Ti4C3O(11-20) in No. 166, thickness t = 4.6 Å by r2SCAN → density of states within about 0.2 eV of the Fermi level 0.319 states/eV per atom
Zn3HgSe2Te2 in Cm by HSE06 → computed band gap 1.4 eV
TiW4CN4 in No. 38, V_C⁰, supercell of 50 atoms by PBEsol+DMFT → largest lasting moment of a d shell in the paramagnet 0.051 μB, largest instantaneous moment of a d shell 1.454 μB
Ca2Nb4Ir3Pt in No. 38 by PET-OMAD-S (machine-learned potential) (remark: doubtful: the cell and its end members may not have kept one structure) → energy of mixing from CaNb2Ir2 and CaNb2Pt2 in the I4/mmm structure 3.053 meV/atom